[ωB97X-D3(BJ)] protonolysis reaction PtF₆(g) + HCl(g) → PtClF₅(g) + HF(g): triplet-path TS entropy, step 2 of 2, at 298 K and 1 bar with respect to infinitely separated reactants = -90.8 J/(mol K), ZPE(TS) − ZPE(reactants), triplet path, step 2 of 2, reactants at infinite separation = 6.3 kJ/mol
[LAK with a full core hole on r²SCAN geometries] amorphous indium gallium zinc oxide with an atomic ratio of In:Ga:Zn = 4:2:3, O atom (neighbours Ga at 1.91 Å (which has 4 O), Zn at 2.03 Å (4 O), In at 2.11 Å (4 O), In at 2.22 Å (5 O); 2.43 Å from the defect) at an O vacancy (charge +2; the missing O was bonded to 2 In, 1 Ga and 1 Zn; nearest metals In at 2.0 Å, Zn at 2.3 Å, Ga at 2.3 Å, In at 2.7 Å and In at 3.4 Å) (remark: such values missed their lab check; a learned potential made the glass; the structure isn't a minimum in HSE06): O K-edge XAS onset shift vs. the same atom in the defect-free structure = 0.38 eV, O K-edge absorption centroid shift relative to the same atom without the defect = 0.10 eV